Calculated properties

With PBEsol+DMFT, we obtain for ordered SrMo0.5W0.5O3 (P-1) a largest long-lived d-shell local moment in the paramagnetic state of 1.234 Bohr magnetons, a largest instantaneous d-electron local moment of 2.033 Bohr magnetons and a QP mass enhancement of 2.463.
Calculations on Mg2ScIn (P4/mmm) with PBEsol yield a K_0 of 56 GPa.
With PBEsol, we obtain for In7As2Bi5 (R3m) an atomic volume of 35.0 Å^3/atom.
Calculations on Be4IrIn (F-43m) with B3PW91 yield a theoretical bandgap of 0.84 eV.
With PBEsol, we obtain for Cd4PbS4Se (R3m) (in the Cd4HgS4Se lattice) a theoretical E_g^dir of 1.158 eV.
With SevenNet-0 (machine-learned potential), we obtain for InGa5P5Sb (P3m1) a frequency of the lowest Γ-point optical mode (negative values denote imaginary frequencies) of 30.56 cm⁻¹.
Calculations on Lu2ScSn3O6 (C2/m) with PBEsol yield a density of electronic states g(E) within roughly 0.4 eV on either side of the Fermi level of 0.128 states/eV per atom.
Calculations on HfSnO4 (Cmmm) (P = 7.5 GPa) with TM yield an atomic volume of 12.0 Å^3/atom.
Calculations on Tl2PdCl3Br (Amm2) (uniaxial [001] strain of -0.8%) with HSE06 yield a theoretical E_g^dir of 2.645 eV.
With RPA@r²SCAN, we obtain for RhCu2Al (F-43m) a formation energy from the elements of -0.38 eV/atom.
Calculations on KAgSbCl6 (C2) (in the KAgBiCl6 lattice) with PBEsol (remark: doubtful: the average over energy may be far from the value at the Fermi level itself, and can even change the other way) yield a density of electronic states g(E) within roughly 0.2 eV on either side of the Fermi level of 0.703 states/eV per atom.
Calculations on WZr3Se4Te4 (P3m1) with r²SCAN+rVV10 yield a density of electronic states g(E) within roughly 0.4 eV on either side of the Fermi level of 0.407 states/eV per atom.